Calculated properties

| Compound | Symmetry | System | Functional | Result |
|---|---|---|---|---|
| pentamolybdenum trisilicide | C2/c | Mg(Mo) center (15-fold site), 1 out of 20 | rev-vdW-DF2 | D(E) averaged from about 0.4 eV below to about 0.4 eV above EF 0.611 states/eV per atom |
| ordered LaFeSi0.5Ge1.5 | Pm | - | DFT-r2SCAN | D(E) averaged from about 0.4 eV below to about 0.4 eV above EF 0.524 states/eV per atom; ΔE_mix vs. P21/m LaFeSi2 and P21/m LaFeGe2 -29.77 meV per atom |
| AuNbRu | Cmcm | V(Au) (q = 0) center, calculated in a cell of 36 atoms | DFT-HSE06 | D(E) averaged from about 0.4 eV below to about 0.4 eV above EF 0.352 states/eV per atom |
| Ge5SY8 | I-4 | V(Y) (q = 0) center (3-fold site), calculated in a cell of 28 atoms | DFT-HSE06 | D(E) averaged from about 0.4 eV below to about 0.4 eV above EF 0.398 states/eV per atom |
| Ca4HfN8Nb3 | R-3m | Nb(Ca) (q = 0) center (site 1 of 2), calculated in a cell of 32 atoms | mBEEF | D(E) averaged from about 0.4 eV below to about 0.4 eV above EF 0.326 states/eV per atom |
| Nb4Ru | P-1 | V(Nb) (q = 0) center (next to 12 Nb and 2 Ru), calculated in a cell of 35 atoms | r²SCAN+SOC | D(E) averaged from about 0.4 eV below to about 0.4 eV above EF 0.811 states/eV per atom |
| BaSrGa2Al2 | P4mm | Ge substituting for Ga (site 1 of 2), 1 in 8 | MGGAC | D(E) averaged from about 0.4 eV below to about 0.4 eV above EF 0.283 states/eV per atom |
| B2 NiMn | Pm-3m | Zn substituting for Mn, 25% Zn | DFT-HSE06 | D(E) averaged from about 0.4 eV below to about 0.4 eV above EF 0.135 states/eV per atom; DOS spin polarization near EF 89.32 %; net spin magnetisation per cell 15 Bohr magnetons; largest local spin magnetic moment μ_spin 3.924 Bohr magnetons |
| SrCa2Ga2 | I4/mmm | La substituting for Sr, 1 in 5 | r²SCAN+SOC | D(E) averaged from about 0.4 eV below to about 0.4 eV above EF 0.811 states/eV per atom |
| ordered Sn0.2Ge0.6Si0.2 | R3m | P(Sn) center (site 1 of 2), 1 out of 6 | r²SCAN+rVV10 | D(E) averaged from about 0.4 eV below to about 0.4 eV above EF 0.158 states/eV per atom |
| C3Ta5V | P3m1 | v(Ta) (q = 0) center (site 2 of 5), calculated in a cell of 36 atoms | r²SCAN+SOC | D(E) averaged from about 0.4 eV below to about 0.4 eV above EF 0.337 states/eV per atom |
| Au4SrZn6 | P-6m2 | Cd(Au) center (9-fold site), Cd doping level: 12.5% | DFT-r2SCAN | D(E) averaged from about 0.4 eV below to about 0.4 eV above EF 0.357 states/eV per atom |
| S2Se2SnTa | P-3m1 | Sb(S) center, 1 out of 8 | OFR2 | D(E) averaged from about 0.4 eV below to about 0.4 eV above EF 0.373 states/eV per atom |
| Si6Ti9V | P312 | O(i) (q = 0) center, calculated in a cell of 32 atoms | r²SCAN+rVV10 | D(E) averaged from about 0.4 eV below to about 0.4 eV above EF 0.586 states/eV per atom |
| ordered InP0.875As0.125 | Pmmm | - | r²SCAN+D3(BJ) | D(E) averaged from about 0.4 eV below to about 0.4 eV above EF 0.425 states/eV per atom |
| ordered Sn0.375Si0.125Ge0.5 | Amm2 | Ge(Si) (q = 0) center, calculated in a cell of 32 atoms | DFT-r2SCAN | D(E) averaged from about 0.4 eV below to about 0.4 eV above EF 0.073 states/eV per atom |